Computed values

Q: What does r2SCAN+rVV10 give for a neutral Te atom on Si's site in biaxially strained (+1.5%) clean Si(001)-(2×1) (periodic surface cell, 2.44 nm²) (remark: this method missed its lab check; may include the trapping of the dopant's carrier)?
A: The E_seg(9→2), negative = favourable is -1.28 eV and the E_seg(9→6), negative = favourable is -0.39 eV.

Task: estimate the RPBE//r2SCAN+rVV10 result for a neutral N atom on Si's site in H/Si(001)-(2×1) with ε∥ = +3.0% (periodic surface cell, 2.51 nm²) (remark: r2SCAN+rVV10 missed its lab check; includes a rearrangement of the surface; the dopant has lost some of that site's bonds).
Answer: E_seg(9→2), negative = favourable -1.00 eV, E_seg, 9th → 3rd layer, between dimer rows (negative if favorable) 0.22 eV and E_seg(9→6), negative = favourable -0.12 eV